First-principles data

rock-salt TiC, (001) biaxial strain, ε = -1.6% | DFT-r2SCAN | N(E) within ~0.2 eV of EF: 0.128 states/eV per atom | unscreened plasma energy averaged over polarisation directions: 3.799 eV | basal-plane Drude plasma energy ħω_p: 3.815 eV | Drude plasma frequency for light polarized along c: 3.767 eV | ρ0λ averaged over transport directions: 23.82 10⁻¹⁶ Ω m² | product of resistivity and electron mean free path in the ab plane: 23.66 10⁻¹⁶ Ω m²
Pd3Cu (#221) | PET-OMAD-S (machine-learned potential) | V/N: 13.8 Å³ per atom
AlAs, uniaxially strained by -0.5% along [001] | PBE+D3(BJ) (remark: doubtful: the result may have an error that comes from the set-up or the analysis) | electron effective mass m*: 0.33 m_e [experiment: unstrained AlAs (F-43m): electron mass 0.71 m_e (density-of-states, X minimum)]
zinc-blende ZnSe (F-43m) | WC | theoretical E_gap: 1.19 eV [experiment: band gap 2.58 eV (298 K)]